compound	symmetry	case	method	remark	result
Ba<sub>2</sub>Sr<sub>2</sub>P<sub>2</sub>O	I4/mmm, #139	-	r²SCAN+D4	-	hole effective mass (harmonic mean over directions) 0.353 mₑ
ordered Cd<sub>0.6</sub>Zn<sub>0.4</sub>S(100)	Imm2, #44	film 7.9 angstroms in thickness	r2SCAN	-	electron affinity (EA) 3.92 eV
spinel GeCu2O4	I41/amd	Se substituting for O, 1 in 16	SevenNet-0 (machine-learned potential)	-	ΔE<sub>sub</sub> 2.26 eV
Ga<sub>2</sub>Te<sub>3</sub>Se<sub>2</sub>	C2/m, #12	-	r²SCAN+D3(BJ)	doubtful	Poisson's ratio ν<sub>H</sub> in the Hill approximation 0.205
Sc<sub>3</sub>SnO	Pm-3m, #221	neutral O-site vacancy (VO), 35-atom host supercell, chemical potentials taken from the elemental phases	r2SCAN	-	formation energy E<sub>f</sub> 5.88 eV
BaO<sub>3</sub>(010)	Aea2, #41	film 3.6 angstroms in thickness	HSE06	-	calculated direct band gap 3.773 eV
GeScBiTe<sub>4</sub>	I-4m2, #119	-	r2SCAN	-	calculated bandgap 0.00 eV
CePdSb(11-20)	P6<sub>3</sub>/mmc, #194	film 9.1 angstroms in thickness	r2SCAN	-	work function 3.70 eV
Pd<sub>3</sub>NiSi<sub>4</sub>	Pm, #6	Ga-for-Si substitution (GaSi) (site 2 of 4), 1 out of 16	r²SCAN+SOC	-	DOS within ~0.4 eV of E<sub>F</sub> 0.268 states/eV per atom
LuGaO<sub>3</sub>	R-3c, #167	-	HSE06	-	median photon energy hν for optical transitions 10.66 eV
CrPtPd<sub>6</sub>	P4/mmm, #123	Ag-for-Pt substitution (AgPt), 1 out of 4	PBEsol	-	ΔE<sub>sub</sub> 0.04 eV
CaLa<sub>2</sub>Pt<sub>2</sub>	P4/mbm, #127	neutral Pt-site vacancy (VPt), 30-atom host supercell, chemical potentials taken from the elemental phases	r²SCAN+SOC	doubtful: it includes the strain energy of another functional's geometry	formation energy E<sub>f</sub> 2.49 eV